Simulation summary

At the TM level, Ir3Cu2 (R-3m) shows a DOS within ~0.2 eV of E_F of 0.934 states/eV per atom. According to HSE06, rocksalt SnTe (Fm-3m) (-2.4% strain along the [001] axis, no transverse cell relaxation) has an energy relative to the unstrained structure of 9.005 meV atom⁻¹ and a uniaxial stress σ (positive in tension) of -6.882 GPa.